Crystal; Space group; Case; Functional; Remark; Result
a-InGaZnO4 model prepared by cooling at 3 K/ps; -; "O atom (bonded to 1 In, 1 Ga and 2 Zn; 3.72 Å from the defect) at an O vacancy (charge 0; the missing O was bonded to 1 In, 1 Ga and 1 Zn; nearest metals In at 1.7 Å, Zn at 2.0 Å, Ga at 2.1 Å, Zn at 2.8 Å and Ga at 3.1 Å)"; r2SCAN; "not checked against measurements; a learned potential made the glass; it may ionize in a larger cell; with the core hole its sign may differ"; "initial-state O 1s binding-energy shift (relative to its element's mean in the defect-free film) 0.22 eV; initial-state O 1s binding-energy shift (relative to the same atom without the defect) -0.11 eV"
Cl on the Al site at the Σ3 (112)[1-10] symmetric tilt grain boundary of CsCl-type NiAl; -; solute coverage 4.98 atoms/nm²; r2SCAN + Landauer transport; "this method missed its lab check on pure metals' clean boundaries; the solute changed the boundary's structure; may not be converged"; "specific resistance added to the clean boundary's 0.906 fΩ m²; specific resistance 1.20 fΩ m²; mean electron reflection probability 55.6 %; Landauer conductance per area 0.4646 ×10¹⁵ S/m²"
hydroxylated monoclinic HfO2(-111), with 2.3 terminal OH and 2.3 bridging OH per nm²; -; band of the O-H stretch of OH bonded to two Hf (one mode per cell) at the reacting site after the step OH* + EtSH → SEt* + H2O, 1.3 nm² cell; r2SCAN+rVV10; the product may have lower forms; "mean length of the stretching bonds 0.963 Å; Cartesian force constant between the bond's two atoms (along the bond) 48.9 eV/Å²"
β-Si3N4; -; Mg in an interstitial position (Mg_i), q = +2, defect density 1×10²⁰ cm⁻³, without phonon-carrier scattering, orientational average; HSE06 (partly with r2SCAN force constants) + T-matrix and Boltzmann transport; "the same calculation in r2SCAN missed its lab check on dopants that give free carriers; the defect's scattering is probably a little low; this method makes the pure crystal's conductivity far too high; rough, as an atom is too loosely held to be harmonic"; "lattice thermal conductivity at 200 K 222 W/(m K); lattice thermal conductivity at 400 K 106 W/(m K); lattice thermal conductivity at 600 K 68.7 W/(m K)"
the gas-phase dissociation Nb(O)Me → NbMe + O; -; -; B2GP-PLYP-D3(BJ)//ωB97X-D3(BJ); not checked against measurements; bond dissociation energy at 0 K 7.81 eV
gas-phase reaction Al(CH3)2Cl + N2H4 → Al(NH2NH)(CH3)Cl + CH4; -; -; transition-state theory with Eckart tunneling on ωB97M-V//ωB97X-D3(BJ); this method missed its lab check on rates; "log10 of the reaction probability per collision (100 °C, high-pressure limit) -7.6; log10 of the reaction probability per collision (200 °C, high-pressure limit) -7.2; log10 of the reaction probability per collision (300 °C, high-pressure limit) -6.9; log10 of the reaction probability per collision (400 °C, high-pressure limit) -6.6"
fcc Ni; -; substitutional Nb atom (Nb_Ni); PBEsol; -; "local moment on the solute -0.2 μB; change in the total moment from the defect -5.1 μB"
amorphous In-Zn oxide (In:Zn = 1:3); -; "In atom (bonded to 5 O; 3.98 Å from the defect) at interstitial H (charge -1; as H on metal; nearest metals In at 2.0 Å, In at 2.1 Å, Zn at 2.4 Å, Zn at 2.6 Å and Zn at 2.7 Å)"; r2SCAN; "such values missed their lab check, which had only other elements; a learned potential made the glass; usually not the lowest form at this charge"; "quadrupole coupling C_Q of ¹¹⁵In -287 MHz; field-gradient asymmetry η 0.70"
α-Al2O3; R-3c; Al-site B (B_Al), each chemical potential set to the energy per atom of the pure element; HSE06; not checked against measurements; "formation energy with Fermi level in mid gap 3.53 eV; most stable charge with Fermi level in mid gap 0.00 e; formation energy with Fermi level at valence band top (charge +3) 2.05 eV; formation energy with Fermi level at valence band top (charge +2) 2.28 eV; formation energy with Fermi level at valence band top (charge +1) 2.61 eV; formation energy with Fermi level at valence band top (charge 0) 3.53 eV"
clean W(110) surface; -; "surface W atom (bonded to 10 W, and to 2 C and Mo of the adsorbate; level with the adsorbate-free surface's top heavy atom) beside the adsorbed product of the step Mo(CO)6 → Mo(CO)5* + CO*, adsorbed at a surface density of 0.88 × 10¹⁴ per cm²"; r2SCAN+rVV10; the product may have lower forms; "shortest bond length W-W 2.66 Å; longest bond length W-W 3.40 Å; shortest bond length W-C (to the adsorbate) 2.12 Å; longest bond length W-C (to the adsorbate) 2.20 Å; bond length W-Mo (to the adsorbate) 2.86 Å"
Si(111), with one H on each top Si atom, after adsorbing 10.4 H per nm²; -; 1.15 nm² cell; r2SCAN+rVV10; a rebuilt layer, which a real surface needn't reach; number of broken back bonds in the cell 6
Ag; Fm-3m; migration of a substitutional Rh impurity atom into a neighboring V_Ag, d = 2.9 Å, Δ(x, y, z) = (0, 0.5, 0.5) in fractional coordinates; RPBE + a wind-force scattering model; the same calculation in r2SCAN missed its lab check; electron-wind coefficient K, the wind's effective charge times the resistivity (negative if pushed along the electron flow) (current along the jump) -363 μΩ cm
SiO2-on-GaN heterostructure with (1-100) substrate orientation; -; "Si atom (bonded to 4 O at 1.61 to 1.63 Å; 3.7 Å into the amorphous SiO2 from the interface) in a stack"; PBEsol ΔSCF on HSE06 geometries; "atoms' shifts narrowly missed their lab check; one small model of the interface; the frozen core made Si's shifts 12% too large in test molecules"; "core-level Si 2p binding-energy shift (relative to the mean line inside the amorphous SiO2) 0.16 eV; initial-state part of the Si 2p shift (relative to the mean line inside the amorphous SiO2) 0.28 eV; final-state (screening) part of the Si 2p shift (relative to the mean line inside the amorphous SiO2) -0.12 eV"
diamond (C); -; Al interstitial migration, path: the lowest for long-range travel, charge +3; HSE06; the same calculation in r2SCAN missed its lab check; "lowest principal value of the saddle's elastic dipole less the ground state's orientation average (positive if it expands the crystal) -19.5 eV; middle principal value of the saddle's elastic dipole less the ground state's orientation average (positive if it expands the crystal) 16.2 eV; highest principal value of the saddle's elastic dipole less the ground state's orientation average (positive if it expands the crystal) 16.2 eV"
a-SiO2 with OH coverage of 4.1 nm⁻²; -; "C atom (bonded to 3 H and Al; C-Al 2.01 Å) of intact adsorbed AlMe3, adsorbed at a surface density of 0.69 × 10¹⁴ per cm²"; r2SCAN ΔSCF on r2SCAN+rVV10 geometries; "not checked against measurements; one small patch, and a learned potential made the glass; the surface is metastable, as it has a lower form; at best metastable, as a reacted form is lower"; "core-level C 1s binding-energy shift (relative to C bonded to 3 H and Al in gaseous AlMe3) -0.80 eV; initial-state part of the C 1s shift (relative to C bonded to 3 H and Al in gaseous AlMe3) -0.06 eV; final-state (screening) part of the C 1s shift (relative to C bonded to 3 H and Al in gaseous AlMe3) -0.74 eV"
fluorine interstitial (F_i) in amorphous In-Ga oxide with In:Ga = 2:1; -; fluoride site in the -1 state, F–cation distances 2.07 Å (Ga), 2.24 Å (In), 2.29 Å (In), E_F at the CB edge, vs. ½F2; DD-PBE0; "a learned potential made the glass; not checked against measurements; one site in one model"; formation energy (charge -1) -2.35 eV